Calculated properties

C₁₀H₂₄Cl₃CuN (space group P-1) | HSE06 | calculated minimum vertical gap between the valence and conduction bands 3.14 eV